Compound & Space group & Case & Functional & Mean outward shift of the defect site's first shell of neighbours [Å] & Largest shift of a host atom [Å] \\
\hline
Cd4S3Se & P3m1 & neutral S-on-Se antisite, 32-atom cell & PBEsol & -0.080 & 0.108 \\
Sb2OTe2 & C2/m & neutral Sb-on-Te antisite (site 2 of 2), 30-atom cell & PBE+D3(BJ) & -0.106 & 0.153 \\
Mg2InGa3O8 & No. 166 & neutral vacancy on the Mg sublattice, cell size N_atoms = 28 & PBEsol & 0.121 & 0.186 \\
In4GaAs5 & No. 160 & neutral vacancy on the In sublattice (site 2 of 4), cell size N_atoms = 30 & PBEsol & -0.417 & 0.502 \\